| Crystal | Space group | Functional | Wavelength (dip in reflectance) [nm] | Reflectance (dip in reflectance) [%] |
|---|---|---|---|---|
| Hg₄RaF₁₂ | Im-3m, no. 229 | r²SCAN | 530 | 0.0 |